Simulation summary

ωB97X-D3(BJ) run on the transition state of the gas-phase protolysis Mo(CH2CHCH2)Cp(CO)2 + HN(CH3)2 → Mo(N(CH3)2)Cp(CO)2 + CH3CHCH2, singlet path finished: breaking molybdenum–carbon bond distance = 2.48 Å, Mayer bond order (MBO) of the Mo–C bond being broken = 0.83, breaking hydrogen–nitrogen bond distance = 1.41 Å, Mayer bond order (MBO) of the H–N bond being broken = 0.25, bond-forming Mo···N distance = 2.16 Å, Mayer bond order of the forming Mo-N bond = 0.59
ωB97X-D3(BJ) run on the gas-phase silylation Mo(CH2CHCH2)Cp(CO)2 + SiHCl3 → Mo(SiCl3)Cp(CO)2 + CH3CHCH2 finished: length of the reacting Mo–C bond in the first reactant = 2.20 Å, Mayer's bond order for the reacting molybdenum-carbon bond in the first-listed reactant = 1.98, Hirshfeld charge q_Mo in reactant 1 = 0.38 e, R_H–Si (reacting bond in reactant 2) = 1.47 Å, Mayer bond order of the reacting H-Si bond in the second reactant = 0.94